Simulation summary

| Formula | Symmetry | Case | Method | Result |
|---|---|---|---|---|
| H4NBr phase IV | - | - | HSE | calculated min. direct gap 5.520 eV |
| NaCu4Bi2 | R-3m, #166 | - | GGA-PBEsol | D(E) averaged from about 0.2 eV below to about 0.2 eV above EF 0.350 states/eV per atom |
| BeCu3O4 | Cm, #8 | - | GGA-PBE | mass density 5.364 g/cm^3; mean nearest-neighbour (NN) spacing 1.801 Å; length of lattice vector a 11.50 Å; length of lattice vector b 2.951 Å; c 5.387 Å; angle β between the conventional lattice vectors a and c 116.7 deg |
| sodium metagermanate | Cmc2_1, #36 | +3% biaxial strain in the (001) plane | r²SCAN | maximum distance from Ge to its first-shell neighbors 1.827 Å; lattice strain perpendicular to the (001) planes -2.140 % |